Simulation summary

Te3Zr4 (C2/m) was studied in r2SCAN meta-GGA, where its density equals 6.60 g cm⁻³, its energy above the convex hull of competing phases equals 26 meV per atom, its cohesive energy (E_coh) equals 5.13 eV per atom and its DOS(EF) equals 0.67 per eV per atom.

Within r2SCAN meta-GGA, CuHg2Ti (Fm-3m) (treated as non-magnetic) is found to have a density of 12.40 g cm⁻³, a cohesive energy (E_coh) of 2.30 eV per atom and a DOS(EF) of 0.536 per eV per atom.

Within r2SCAN+U, CeO4Sr2 (Pbam) is found to have a density of 5.50 g cm⁻³ and an energy above the convex hull of competing phases of -36 meV per atom.

Sr3Rh4Pb4 (I4/mmm) was studied in GGA-PBE, where its density equals 8.64 g cm⁻³, its energy above the convex hull of competing phases equals -13 meV per atom, its cohesive energy (E_coh) equals 3.93 eV per atom and its DOS(EF) equals 0.50 per eV per atom.

HTe4Ti4V (I4/m) was studied in r2SCAN meta-GGA, where its density equals 6.37 g cm⁻³, its cohesive energy (E_coh) equals 4.21 eV per atom and its DOS(EF) equals 0.572 per eV per atom.

N3W2 (R-3m) was studied in r2SCAN meta-GGA, where its density equals 12.13 g cm⁻³, its cohesive energy (E_coh) equals 6.18 eV per atom and its DOS(EF) equals 0.331 per eV per atom.

Br6Ca2Hg (C2/m) was studied in rev-vdW-DF2, where its density equals 4.45 g cm⁻³.

F6SnSr (R-3) was studied in r2SCAN meta-GGA, where its density equals 5.05 g cm⁻³ and its cohesive energy (E_coh) equals 4.61 eV per atom.

Within r2SCAN meta-GGA, Li2Ca3S4 (C2/c) is found to have a density of 2.29 g cm⁻³, an energy above the convex hull of competing phases of 117 meV per atom and a cohesive energy (E_coh) of 4.38 eV per atom.

GaSeZr (I4/mmm) was studied in r2SCAN+rVV10, where its density equals 6.95 g cm⁻³, its energy above the convex hull of competing phases equals 29 meV per atom, its cohesive energy (E_coh) equals 5.01 eV per atom and its DOS(EF) equals 0.43 per eV per atom.

Within r2SCAN meta-GGA, Rh2Si2Th (I4/mmm) is found to have a density of 9.62 g cm⁻³, an energy above the convex hull of competing phases of -65 meV per atom, a cohesive energy (E_coh) of 6.37 eV per atom and a DOS(EF) of 0.54 per eV per atom.

phase III Na2O4S was studied in r2SCAN meta-GGA, where its density equals 2.74 g cm⁻³, its energy above the convex hull of competing phases equals -141 meV per atom and its cohesive energy (E_coh) equals 4.32 eV per atom. Experimentally, Na2O4S (Cmcm) has a density of 2.697 g/cm³ (III, 298 K). Experimentally, Na2O4S (Fddd) has a cohesive energy of 2877.2 kJ/mol (enthalpy of atomisation at 298.15 K).

Within r2SCAN meta-GGA, AlBa3F5Sn (R-3m) is found to have a density of 4.80 g cm⁻³ and a cohesive energy (E_coh) of 4.93 eV per atom.

Os2Y (Fd-3m) was studied in GGA-PBE, where its density equals 14.32 g cm⁻³, its cohesive energy (E_coh) equals 7.26 eV per atom and its DOS(EF) equals 1.17 per eV per atom.

Within r2SCAN meta-GGA, CuNaO2 (Cmcm) is found to have a density of 4.30 g cm⁻³, an energy above the convex hull of competing phases of 18 meV per atom and a cohesive energy (E_coh) of 3.80 eV per atom.

Within r2SCAN+rVV10, CaI3Tl (Cmcm) is found to have a density of 5.33 g cm⁻³, an energy above the convex hull of competing phases of -2 meV per atom and a cohesive energy (E_coh) of 3.19 eV per atom.

Within r2SCAN meta-GGA, SrNiGa3 (I4mm) is found to have a density of 6.16 g cm⁻³, a cohesive energy (E_coh) of 3.45 eV per atom and a DOS(EF) of 0.48 per eV per atom.

Ac2HRu2Sn4 (Pm) (treated as non-magnetic) was studied in r2SCAN meta-GGA, where its density equals 8.65 g cm⁻³, its cohesive energy (E_coh) equals 4.31 eV per atom and its DOS(EF) equals 0.415 per eV per atom.

IrLuSi (Pnma) was studied in r2SCAN meta-GGA, where its density equals 12.87 g cm⁻³, its energy above the convex hull of competing phases equals -86 meV per atom, its cohesive energy (E_coh) equals 6.56 eV per atom and its DOS(EF) equals 0.28 per eV per atom.

Within r2SCAN+rVV10, AlInO6W (P312) is found to have a density of 7.45 g cm⁻³, an energy above the convex hull of competing phases of 90 meV per atom and a cohesive energy (E_coh) of 5.96 eV per atom.

TaO(PO4) (P4/n) was studied in r2SCAN meta-GGA, where its density equals 5.84 g cm⁻³, its energy above the convex hull of competing phases equals 20 meV per atom and its cohesive energy (E_coh) equals 6.44 eV per atom.

Within GGA-PBEsol, PRhRu (Pnma) is found to have a density of 10.00 g cm⁻³ and a DOS(EF) of 0.56 per eV per atom.

IInO6Zn (P-31c) was studied in r2SCAN+rVV10, where its density equals 6.47 g cm⁻³ and its cohesive energy (E_coh) equals 3.65 eV per atom.

Within r2SCAN meta-GGA, RbLiY2O4 (P2/m) is found to have a density of 4.60 g cm⁻³, an energy above the convex hull of competing phases of 62 meV per atom and a cohesive energy (E_coh) of 5.75 eV per atom.

Within r2SCAN+rVV10, β-BiKSe2 is found to have a density of 5.62 g cm⁻³, an energy above the convex hull of competing phases of -66 meV per atom and a cohesive energy (E_coh) of 3.15 eV per atom.

Within r2SCAN meta-GGA, As2Cu2F2Sr3 (R-3m) is found to have a density of 5.22 g cm⁻³, an energy above the convex hull of competing phases of 36 meV per atom and a cohesive energy (E_coh) of 4.30 eV per atom.

YNiTl (P-62m) was studied in r2SCAN meta-GGA, where its density equals 9.57 g cm⁻³, its energy above the convex hull of competing phases equals 30 meV per atom, its cohesive energy (E_coh) equals 3.99 eV per atom and its DOS(EF) equals 0.91 per eV per atom.

N4Ti3 (P6_3/m) was studied in r2SCAN meta-GGA, where its density equals 3.99 g cm⁻³ and its cohesive energy (E_coh) equals 6.27 eV per atom.

Within r2SCAN+rVV10, RhPdAs (Pnma) (no spin) is found to have a density of 10.58 g cm⁻³, a cohesive energy (E_coh) of 4.82 eV per atom and a DOS(EF) of 0.276 per eV per atom.

Within r2SCAN meta-GGA, KCu5S3 (Aem2) is found to have a density of 5.16 g cm⁻³ and a cohesive energy (E_coh) of 3.65 eV per atom.

Within r2SCAN meta-GGA, AuBa2Pd (P2_1/m) is found to have a density of 7.45 g cm⁻³, an energy above the convex hull of competing phases of 20 meV per atom, a cohesive energy (E_coh) of 3.57 eV per atom and a DOS(EF) of 0.60 per eV per atom.

C2La2O (P4/nmm) was studied in r2SCAN+rVV10, where its density equals 6.08 g cm⁻³, its energy above the convex hull of competing phases equals 43 meV per atom, its cohesive energy (E_coh) equals 6.77 eV per atom and its DOS(EF) equals 0.37 per eV per atom.